First-principles data

| crystal | system | method | remark | result |
|---|---|---|---|---|
| amorphous In-Ga-Zn oxide (In:Ga:Zn = 3:2:1) | In atom (bonded to 5 O at 2.08 to 2.32 Å), defect-free, quenched sample 4 | DFT-r2SCAN | such values missed their lab check, which had only other elements; a learned potential made the glass | C_Q(¹¹⁵In) -285 MHz; asymmetry parameter η of the electric field gradient tensor 0.78 |
| amorphous InZnO_x (In/Zn = 2/1) | In atom (bonded to 6 O; 3.92 Å from the defect) at an O vacancy holding one H (charge +1; as H on metal; the missing O was bonded to 3 In and 1 Zn; nearest metals In at 2.1 Å, Zn at 2.4 Å, In at 2.6 Å, In at 2.7 Å and In at 3.0 Å) | HSE06 on r2SCAN geometries | such values missed their lab check, which had only other elements; a learned potential made the glass; includes a lasting rearrangement of the glass | C_Q(¹¹⁵In) -162 MHz |
| In-Ga-Zn oxide (amorphous, 2:3:1 metal atomic ratio) | In atom (bonded to 6 O; 3.70 Å from the defect) at an O vacancy with one H 6.0 Å away (charge -1; as H on metal; the missing O was bonded to 1 In and 2 Ga; the metals nearest to the vacant site are In at 2.0 Å, Zn at 2.3 Å, Ga at 2.5 Å, Ga at 3.0 Å and In at 3.1 Å) | HSE06 on r2SCAN geometries | such values missed their lab check, which had only other elements; a learned potential made the glass; it may ionize in a larger cell; metals trap two of the electrons, and in HSE06 such forms are almost never as stable as charge +1 | C_Q(¹¹⁵In) 160 MHz |
| amorphous InZnO_x (In/Zn = 1/1) | In atom (bonded to 6 O; 2.66 Å from the defect) at interstitial H (charge +1; as a hydroxyl; nearest metals In at 2.6 Å, Zn at 2.6 Å, In at 2.6 Å, In at 2.7 Å and In at 3.2 Å) | DFT-r2SCAN | such values missed their lab check, which had only other elements; a learned potential made the glass | C_Q(¹¹⁵In) -157 MHz; asymmetry parameter η of the electric field gradient tensor 0.40 |
| amorphous InGaO_x (In/Ga = 3/1) | In atom (bonded to 7 O at 2.14 to 2.58 Å), defect-free, melt-quenched sample 5 | HSE06 on r2SCAN geometries | such values missed their lab check, which had only other elements; a learned potential made the glass | C_Q(¹¹⁵In) 66 MHz |
| amorphous In-Ga oxide (In:Ga = 2:1) | In atom (bonded to 6 O; to 5 O without the defect; 3.56 Å from the defect) at an O vacancy (charge +2; the missing O was bonded to 4 In; nearest metals In at 2.1 Å, In at 2.2 Å, In at 2.4 Å, In at 2.7 Å and In at 3.2 Å) | LAK on r2SCAN geometries | such values missed their lab check, which had only other elements; a learned potential made the glass | C_Q(¹¹⁵In) -175 MHz |
| In-Ga-Zn oxide (amorphous, 2:1:1 metal atomic ratio) | In atom (with a share of the trapped electrons; neighbours O at 2.14, 2.23, 2.23 and 2.54 Å; nearest metal Ga at 2.80 Å; 1.75 Å from the defect) at an O vacancy with one H 2.1 Å away (charge -1; as H on metal; the missing O was bonded to 2 In and 1 Ga; the metals nearest to the vacant site are Ga at 1.5 Å, In at 1.7 Å, In at 2.3 Å, Ga at 3.8 Å and In at 3.9 Å) | DFT-r2SCAN | such values missed their lab check, which had only other elements; a learned potential made the glass; metals trap two of the electrons, and in HSE06 such forms are almost never as stable as charge +1 | C_Q(¹¹⁵In) -367 MHz; asymmetry parameter η of the electric field gradient tensor 0.32 |
| In-Ga-Zn oxide (amorphous, 2:1:2 metal atomic ratio) | In atom (bonded to 6 O; 3.83 Å from the defect) at two interstitial H from a split H2 (charge 0; as one H on metal and a hydroxyl; the metals nearest to either H are In at 1.9 Å, Zn at 2.4 Å, Zn at 2.4 Å, Zn at 2.5 Å and Zn at 2.5 Å) | HSE06 on r2SCAN geometries | such values missed their lab check, which had only other elements; a learned potential made the glass; the sign means little, as η is near 1 | C_Q(¹¹⁵In) -104 MHz |
| amorphous InZnO_x (In/Zn = 1/2) | In atom (bonded to 6 O at 2.08 to 2.42 Å), defect-free, melt-quenched sample 4 | HSE06 on r2SCAN geometries | such values missed their lab check, which had only other elements; a learned potential made the glass | C_Q(¹¹⁵In) -146 MHz |
| amorphous In-Ga oxide (In:Ga = 1:1) | In atom (bonded to 6 O; 2.87 Å from the defect) at interstitial H (charge +1; as a hydroxyl; nearest metals Ga at 2.3 Å, Ga at 2.4 Å, Ga at 2.7 Å, Ga at 2.8 Å and In at 2.9 Å) | LAK on r2SCAN geometries | such values missed their lab check, which had only other elements; a learned potential made the glass | C_Q(¹¹⁵In) 154 MHz |
| In-Ga-Zn oxide (amorphous, 10:1:1 metal atomic ratio) | In atom (bonded to 5 O; 2.71 Å from the defect) at interstitial H (charge -1; as a hydroxyl; nearest metals In at 2.4 Å, In at 2.5 Å, In at 2.7 Å, In at 2.9 Å and Ga at 3.2 Å) | HSE06 on r2SCAN geometries | such values missed their lab check, which had only other elements; a learned potential made the glass; it may ionize in a larger cell; metals trap two of the electrons, and in HSE06 such forms are almost never as stable as charge +1; includes a lasting rearrangement of the glass | C_Q(¹¹⁵In) 400 MHz |
| amorphous In-Zn oxide (In:Zn = 5:1) | In atom (bonded to 6 O; to 5 O without the defect; 3.65 Å from the defect) at an O vacancy (charge +2; the missing O was bonded to 4 In; nearest metals In at 1.8 Å, In at 2.4 Å, In at 2.9 Å, In at 3.0 Å and Zn at 3.2 Å) | LAK on r2SCAN geometries | such values missed their lab check, which had only other elements; a learned potential made the glass | C_Q(¹¹⁵In) -251 MHz |
| In-Ga-Zn oxide (amorphous, 4:1:1 metal atomic ratio) | In atom (bonded to 5 O; 3.36 Å from the defect) at an O vacancy holding two H (charge 0; as two H on metals; the missing O was bonded to 4 In; nearest metals In at 2.1 Å, In at 2.2 Å, In at 2.3 Å, In at 2.4 Å and Ga at 3.2 Å) | LAK on r2SCAN geometries | such values missed their lab check, which had only other elements; a learned potential made the glass | C_Q(¹¹⁵In) 286 MHz |
| In2O3 in the amorphous phase | In atom (bonded to 6 O at 2.06 to 2.44 Å) (the higher in coupling of 2 such), defect-free, melt-quenched sample 6 | HSE06 on r2SCAN geometries | such values missed their lab check, which had only other elements; a learned potential made the glass | C_Q(¹¹⁵In) 184 MHz |
| amorphous InGaO_x (In/Ga = 1/2) | In atom (bonded to 6 O at 2.11 to 2.35 Å), defect-free, melt-quenched sample 7 | DFT-r2SCAN | such values missed their lab check, which had only other elements; a learned potential made the glass | C_Q(¹¹⁵In) 165 MHz; asymmetry parameter η of the electric field gradient tensor 0.66 |